[RPBE//rev-vdW-DF2] HCOOH adsorbate on the Ru(10-15) slab with a pre-existing adlayer of 1.8 Cp rings/nm², 1.69 nm² cell (remark: the same calculation in rev-vdW-DF2 missed its lab check on clean surfaces): adsorption energy (negative values indicate binding) = -0.45 eV
[RPBE//rev-vdW-DF2] Mo(CO)6 adsorbed on O-precovered Mo(321) with 10.8 O atoms per nm², 1.67 nm² cell (remark: the same calculation in rev-vdW-DF2 missed its lab check on clean surfaces; an adsorbed state may be short-lived): adsorption energy (negative values indicate binding) = 0.27 eV